Calculated properties

Task: estimate the DFT (r2SCAN) result for Pd₆VTa (P4/mmm).
Answer: quadrupole coupling size (V) 3.13 MHz and highest NQR line (V) 0.669 MHz

Task: estimate the r²SCAN+rVV10 shifted to the HSE06 gap result for AgBrF₃ (P1).
Answer: direct absorption at 589 nm 41 per μm

Task: estimate the r²SCAN+rVV10 with HSE06 band edges result for a gadolinium dopant on an indium site in InAsS₃ (Cmc2₁) (in the growth that favours it most).
Answer: formation energy with Fermi level in mid gap 0.74 eV

Q: What does hybrid DFT (HSE06) give for a germanium dopant on a gallium site next to an oxygen vacancy in β-gallium sesquioxide?
A: The net spin moment (charge +1) is 0 μB.

Q: What does DD-RSH-CAM give for interstitial oxygen in diyttrium tricarbonate (Y₂(CO₃)₃) (I2₁3)?
A: The transition level above valence band (-1/-2) is 6.38 eV and the transition level below conduction band (-1/-2) is 4.07 eV.

Task: estimate the DFT (r2SCAN) result for RbLu(SO4)2 (P2/c) (at 600 K).
Answer: lattice thermal conductivity within one 100 nm grain (b) 1.1 W/(m K)

Q: What does r²SCAN+rVV10 give for ThBrCl (P3m1)?
A: The cohesive energy is 4.95 eV/atom and the density is 6.87 g/cm³.

Task: estimate the DFT (r2SCAN) result for NaCu2(SeO4)2(OH)2 (C2/m).
Answer: net magnetic moment 0.06 μB/atom

Q: What does r²SCAN+rVV10 give for HgSrNa₂Br₆ (R3)?
A: The field gradient Vzz (Hg) is 1.48 ×10²¹ V/m² and the field gradient's asymmetry (Hg) is 0.00.

Q: What does r²SCAN+rVV10 give for the 197Au Mössbauer effect in AuPbNaS₂ (P2/c)?
A: The quadrupole splitting (Au) is -6.31 mm/s, the field gradient Vzz (Au) is -59.3 ×10²¹ V/m² and the field gradient's asymmetry (Au) is 0.12.

Q: What does r²SCAN+rVV10 give for L-Mg₂NF(001) on top of tetragonal AlInAs₂(001) [zincblende (100)]?
A: The work of separation is 1.53 J/m², the shortest distance across is 1.89 Å and the interface dipole is -1.93 eV.

Q: What does DFT (r2SCAN) give for Ga₆IrBa₂ (P-3m1)?
A: The quadrupole coupling size (Ir) is 60.5 MHz and the highest NQR line (Ir) is 30.3 MHz.

Q: What does r²SCAN+U give for CrTmO₄ (I4₁22)?
A: The rms displacement along one axis at 0 K (Tm) is 0.030 Å, the rms displacement along one axis at 0 K (Cr) is 0.036 Å and the rms displacement along one axis at 0 K (O) is 0.060 Å.

Q: What does DFT (r2SCAN) give for Ta2O5 (C2/m)?
A: The rms displacement along one axis at 0 K (Ta) is 0.026 Å and the rms displacement along one axis at 0 K (O) is 0.059 Å.

Q: What does r²SCAN+rVV10 give for the 197Au Mössbauer spectrum of RbAuZrS3 (P21/m)?
A: The quadrupole splitting (Au) is 2.51 mm/s, the field gradient Vzz (Au) is 23.6 ×10²¹ V/m² and the field gradient's asymmetry (Au) is 0.10.

Q: What does HSE06 + spin-orbit coupling give for valence-band holes in InTeS (P2₁/c)?
A: The Seebeck coefficient at 900 K (doping 1e+18 per cm³) is 5 μV/K.

Q: What does r²SCAN + spin-orbit coupling give for Al₂MnSe₂S₂ (C2)?
A: The orbital moments (spins along [1 0.58 0.23], Mn) is 0.009 μB and the orbital moments (spins along [1 −0.92 −0.20], Mn) is 0.009 μB.

Task: estimate the DFT (r2SCAN) result for BaAuZnSn2 (I-4m2).
Answer: field gradient Vzz (Au) -9.43 ×10²¹ V/m² and field gradient's asymmetry (Au) 0.00

Q: What does HSE06 + spin-orbit coupling give for Ge3TeSe2 (P21/m)?
A: The undoped Seebeck coefficient (second, 900 K) is -114 μV/K.

Task: estimate the r²SCAN+rVV10 result for cubic GaN(110) on top of sulvanite-type Cu₃VSe₄(110).
Answer: work of separation 0.90 J/m² and interface dipole -0.66 eV

Q: What does r²SCAN + spin-orbit coupling give for PtNi (Cmm2)?
A: The magnetic anisotropy constant is 0.87 MJ/m³, the magnetic anisotropy energy is 0.14 meV per magnetic atom, the magnetic anisotropy field is 4.2 T, the magnetic hardness parameter is 2.01 and the bound on the energy product is 53 kJ/m³.

Q: What does DFT (r2SCAN) give for InMnPt₂ (Pmmn)?
A: The field gradient Vzz (Pt) is -8.54 ×10²¹ V/m² and the field gradient's asymmetry (Pt) is 0.39.

Q: What does DFT (r2SCAN) give for AuTi₄GeN₂ (P-6m2)?
A: The field gradient Vzz (Au) is -32.4 ×10²¹ V/m², the field gradient's asymmetry (Au) is 0.00, the quadrupole coupling size (Au) is 428 MHz and the highest NQR line (Au) is 214 MHz.

Q: What does r²SCAN + spin-orbit coupling give for Pt₂VNb (Cmmm)?
A: The magnetic anisotropy constant is 1.02 MJ/m³ and the magnetic anisotropy energy is 0.39 meV per magnetic atom.

Task: estimate the DFT (r2SCAN) result for a-Ti₀.₉Sr₀.₁O₁.₉ on a GaN substrate (remark: a learned potential made the glass).
Answer: insulator density 3.517 g/cm³ and insulator's optical permittivity 4.498

Task: estimate the DFT (r2SCAN) result for the 121Sb Mössbauer effect in Ti₂Na₂Sb₂O (I4/mmm).
Answer: isomer shift against InSb (Sb) 1.05 mm/s, quadrupole coupling (Sb) 2.41 mm/s, field gradient Vzz (Sb) -5.50 ×10²¹ V/m² and field gradient's asymmetry (Sb) 0.54

Task: estimate the r²SCAN+U result for FeMgTeO₆ (P312).
Answer: rms displacement at 298 K (O, c) 0.079 Å and rms displacement at 298 K (O, perpendicular to c) 0.076 Å

Q: What does DFT (r2SCAN) give for Ba2PbIrO6 (C2/m)?
A: The field gradient Vzz (Pb) is -1.47 ×10²¹ V/m².

Task: estimate the r²SCAN+rVV10 with HSE06 band edges result for a film of trigonal SiO₂(10-10) on rhombohedral ZnPtF₆(01-12).
Answer: valence offset (film less substrate) -0.14 eV and conduction offset (film less substrate) 3.45 eV

Task: estimate the r²SCAN with HSE06 band edges result for Cl on O's site in TiGeO4 (Cmmm) (site 4h at 0.2 0 0.5, in the growth that favours it most) (remark: further charges may be stable).
Answer: formation energy with Fermi level at valence band top (charge +1) 0.22 eV

Q: What does r²SCAN + spin-orbit coupling give for GaFeTi (P-62m)?
A: The magnetic anisotropy constant is 0.46 MJ/m³ and the magnetic anisotropy energy is 0.12 meV per magnetic atom.

Task: estimate the r²SCAN + spin-orbit coupling result for Zr3Mn3Ge2Si (P-62m).
Answer: orbital moments (spins along c, Zr) -0.017 μB, orbital moments (spins along c, Mn) 0.011 μB, orbital moments (spins along c, Si) 0.000 μB, orbital moments (spins along a, Zr) -0.015 μB, orbital moments (spins along a, Mn) 0.011 μB and orbital moments (spins along a, Si) -0.005 μB